AuLuGe [No. 216], spin-paired calculation; DFT-r2SCAN; bulk elastic modulus: 101 GPa